{"compound": "germanium dangling bond back-bonded to three germanium atoms near the interface of GeO2 with Ge(001)", "system": "1.5 Å into the Ge from interface 2, total charge 0, reaction: Ge• + H2O → Ge-OH + H", "method": "HISS", "remark": "one path at one site in one model; the end is hardly a minimum; not checked against measurements", "formation energy of the final state from the neutral dangling bond and gas-phase H2O [eV]": 1.62}